Computed values

We ran harmonic transition-state theory on r²SCAN+rVV10//rev-vdW-DF2 on the reaction Mo(CH2CHCH2)Cp(CO)2* → Mo(cyclo[CCHCHCHCH])(CH2CHCH2)(CO)2* + H* on Mo(110) precovered with 4.6 O per nm² (1.75 nm² surface supercell) (remark: the same calculation in rev-vdW-DF2 missed its lab check on clean surfaces' barriers; the barrier may be too high, as the path starts above the reactants' lowest state; may be too fast, as any rise to the separated fragments isn't counted) and found that its log10 of the forward rate constant in s⁻¹ at 200 °C is -2.3, its log10 of the forward rate constant in s⁻¹ at 300 °C is 0.3 and its log10 of the forward rate constant in s⁻¹ at 400 °C is 2.1.

When C on Si's site next to F on C's site in 4H-SiC (space group P63mc) (on the hexagonal site of Si and the quasi-cubic site of C, and after taking an electron on the hexagonal site of C and the hexagonal site of Si, net spin 1 μB at charge -2 and 0 μB at charge -3, in a metastable form at charge -3) is calculated with HISS + one-dimensional multiphonon theory with HSE06 coupling (remark: one charge is never the lowest (negative U); depends on where the coupling is taken; such values missed their lab check badly, and real capture can be far faster), the direct non-radiative multiphonon capture cross-section for electrons at 300 K, defect initially in charge state -2 is 7.8e-21 cm².